Within r2SCAN+rVV10, RbV2PS10 (Pc, #7) is found to have an enthalpy of formation of -0.77 eV/atom.